LDA run on Mg5Rh6Cu in C2/m, Fe atom occupying a Rh lattice site (FeRh) (next to 2 Cu, 6 Mg and 6 Rh), substitution level 1/12 (remark: doubtful: it includes the strain energy of another functional's geometry) finished: ΔE_sub = 0.96 eV
HSE06 run on RbFe2Te3 in C2221, Mn atom occupying a Fe lattice site (MnFe), substitution level 1/8 (remark: doubtful: it includes the strain energy of another functional's geometry) finished: ΔE_sub = -1.18 eV
PBEsol run on Mg2Pt6B in Fm-3m, Ca atom occupying a Mg lattice site (CaMg), substitution level 1/8 finished: ΔE_sub = -0.32 eV
mBEEF run on BaAuIn2Ge in I4mm, Cd atom occupying an In lattice site (CdIn), substitution level 1/10 (remark: doubtful: it includes the strain energy of another functional's geometry) finished: ΔE_sub = 0.23 eV